First-principles data

At the r2SCAN+U level, orthorhombic TaV3O8 (space group Immm) shows an energy of formation of -2.70 eV per atom.
According to DFT-r2SCAN, tetragonal OsBeGe (space group P4/nmm) has an energy of formation of -0.08 eV per atom.
According to DFT-HSE06, trigonal ZnWN2 (space group P3m1) (temperature: 300, grain: 100) has a lattice thermal conductivity in its best direction at 300 K by the Boltzmann equation in HSE06 of 33.56 W/(m K), a mean lattice thermal conductivity with one isotope of each element at 300 K by the Boltzmann equation in HSE06 of 27.28 W/(m K), a share of the heat-carrying phonons' scattering that is by four-phonon collisions at 300 K by the Boltzmann equation in HSE06 of 7.8 %, a free path beyond which half of the heat is carried at 300 K by the Boltzmann equation in HSE06 of 47.1 nm, a lattice thermal conductivity along a at 300 K by the Boltzmann equation in HSE06 of 33.56 W/(m K) and a lattice thermal conductivity along b at 300 K by the Boltzmann equation in HSE06 of 33.56 W/(m K).
At the DFT-r2SCAN level, trigonal RaCa2Sn3Te3O18 (space group P312) (temperature: 300) shows a lattice thermal conductivity along c at 300 K by the Boltzmann equation in r2SCAN of 2.21 W/(m K).
According to DFT-r2SCAN, La2TiNbO3N3 (space group R3) has a volume of 12.9 Å³ per atom.
According to r2SCAN+rVV10, Hf2OS3 (space group Pnma) has a net moment of 0.00 μB per atom.
At the DFT-r2SCAN level, tetragonal Sc4ZrN5 (space group I4/m) shows a density of 4.93 g/cm³, an energy above competing phases of -1 meV/atom, a cohesive energy of 6.75 eV/atom and a states at Fermi level of 0.15 per eV per atom.
According to DFT-r2SCAN, tetragonal KTlRe2O8 (space group I-4) has an energy of formation of -1.86 eV per atom.